{"formula": "CrSnAsO₆", "sg": "P4₂nm", "xc": "r2SCAN+U", "bulk modulus [GPa]": 227}
{"formula": "MgNiO3", "sg": "C2/m", "xc": "r2SCAN+rVV10", "calculated band gap [eV]": 1.34}
{"formula": "Li₂Sr₃CaY₂Mg₁₀N₁₂", "sg": "P3m1", "xc": "DD-RSH-CAM with spin-orbit coupling", "calculated band gap [eV]": 2.06}
{"formula": "SbO(SO₄)F", "sg": "P2₁/c", "case": "(010) face", "xc": "DD-RSH-CAM, as a correction to r2SCAN+rVV10", "ionisation energy by DD-RSH-CAM [eV]": 13.04, "electron affinity by DD-RSH-CAM [eV]": 7.21}
{"formula": "SrGeTeO₆", "sg": "P312", "xc": "r2SCAN", "formation energy [eV/atom]": -1.97}
{"formula": "K₄IrO₅", "sg": "I4", "xc": "r2SCAN", "largest atomic moment [μB]": 1.02, "magnetisation [T]": 0.00, "lead of parallel spins over the best other order [meV per magnetic atom]": -9}
{"formula": "cubic antiperovskite La₃AlN", "xc": "r2SCAN", "mean surface energy of the equilibrium shape [J/m²]": 0.94, "share of the equilibrium shape on its main form of face [%]": 43, "flatness of the equilibrium shape": 1, "elongation of the equilibrium shape": 1, "sphericity of the equilibrium shape": 0.95, "formation energy of a 5 nm particle [eV per atom]": -0.688}
{"formula": "Mg₂₂Ti₆O₂₇", "sg": "P2/m", "xc": "a fit to the RPA's screening (on r2SCAN's bands)", "inverse range of the screening [Å⁻¹]": 1.41}
{"formula": "LaCo₂Al₃", "sg": "Cmcm", "case": "(100) face", "xc": "r2SCAN", "work function [eV]": 3.11}
{"formula": "ordered Ba₀.₅Ca₀.₅H₂", "sg": "P1̄", "xc": "r2SCAN", "volume [Å³/atom]": 15.2}
{"formula": "ordered Ge₀.₁₂₅Si₀.₈₇₅C", "sg": "P3m1", "case": "Hᵢ", "xc": "the study of a defect (r2SCAN+rVV10, against HSE06's band edges)", "defect's formation energy in mid-gap, under the growth that favours it [eV]": 3.03, "formation energy of interstitial H⁺ at the valence-band top [eV]": 1.60}
{"formula": "CaMgCl₄", "sg": "I4₁/a", "xc": "HSE06", "calculated band gap [eV]": 6.76}
{"formula": "Ba₄AsTe₂Br", "sg": "I4/mmm", "xc": "r2SCANh", "magnetic moment [μB/atom]": 0.00}
{"formula": "GaAlTe₃", "sg": "Cm", "xc": "HSE06", "calculated band gap [eV]": 1.06}
{"formula": "magnesium molybdate", "sg": "P1̄", "xc": "r2SCAN", "magnetic moment [μB/atom]": 0.00}
{"formula": "Cs₂Th₃Ir₇Si₇", "sg": "Amm2", "xc": "r2SCAN+rVV10", "volume [Å³/atom]": 23.2}
{"formula": "BaB2O4", "sg": "Pbcn", "case": "(001) surface", "xc": "r2SCAN+rVV10", "surface energy [J/m2]": 0.39}
{"formula": "Be₃Ga₂Si₆O₁₈", "sg": "C2", "xc": "r2SCAN", "volume [Å³/atom]": 11.7}
{"formula": "ZnSc2Se4", "sg": "Fd-3m", "case": "(100) surface, slab: large", "xc": "the study of adsorption in HSE06+D4 (starting from r2SCAN's structures)", "adsorption energy of CO by HSE06+D4 [eV]": -0.68}
{"formula": "OsIr₂", "sg": "Cmcm", "case": "(001) face", "xc": "r2SCAN", "adsorption energy of N by r2SCAN [eV]": -0.63, "adsorption energy of O by r2SCAN [eV]": 0.39, "adsorption energy of N less that of O by r2SCAN [eV]": -1.02}
{"formula": "VW", "sg": "Imma", "case": "(010) face", "xc": "r2SCAN", "work function [eV]": 4.84}
{"formula": "Ca12RhCu11As12", "sg": "P-62m", "xc": "HSE06", "magnetic moment [μB/atom]": 0.00}
{"formula": "Na₂GaAlTe₄", "sg": "I4̄2m", "xc": "G0W0 with spin-orbit coupling", "calculated band gap [eV]": 1.77}
{"formula": "ordered GaSb₀.₂₅As₀.₇₅", "sg": "P4̄3m", "xc": "r2SCAN+rVV10", "shear modulus [GPa]": 43, "Young's modulus [GPa]": 108}
{"formula": "KSrPaZrO₆", "sg": "P2₁", "xc": "r2SCAN", "electron self-trapping energy [eV]": 0.93, "depth of the self-trapped electron's level [eV]": 1.88, "self-trapping energy of an electron on a metal or metalloid [eV]": 0.93}
{"formula": "K₂Sr₇Te₈", "sg": "P3̄m1", "xc": "vdW-DF-cx", "magnetic moment [μB/atom]": 0.00}
{"formula": "Ta₂MoPb", "sg": "P4/nmm", "xc": "r2SCAN", "volume [Å³/atom]": 20.6}
{"formula": "PbSc2S4", "sg": "Fd-3m", "xc": "r2SCAN+rVV10", "density [g/cm³]": 4.11, "energy above competing phases [meV/atom]": 94, "cohesive energy [eV/atom]": 5.08, "expt.": "PbSc2S4 (orthorhombic): density = 4.711 g/cm³ (X-ray density)"}
{"formula": "Ra₂CeOsO₆", "sg": "Fm3̄m", "xc": "r2SCAN", "bulk modulus [GPa]": 148}
{"formula": "RbTh₂(AsO₄)₃", "sg": "C2/c", "xc": "DD-RSH-CAM with spin-orbit coupling", "calculated band gap [eV]": 8.22}
{"formula": "LaPt₃Be₂", "sg": "P6/mmm", "xc": "PBEsol", "volume [Å³/atom]": 15.3}
{"formula": "HfMnSi", "sg": "Pnma", "case": "(201) face", "xc": "r2SCAN", "surface energy [J/m2]": 2.37}